Calculated properties

We ran AM05 on Co2TiSi2 (space group I4/mmm) (remark: without LO-TO splitting) and found that its ω_max(Γ) is 568 1/cm.